Computed values

According to r2SCAN, Sm4SbSe3 in I4/mmm (under biaxial strain of -3% in the (001) plane, other dimensions fixed) has a total magnetic moment per atom of 2.87 Bohr magnetons per atom.

At the rev-vdW-DF2 level, MoWAl6 in C2/m shows a total magnetic moment per atom of 0.07 Bohr magnetons per atom.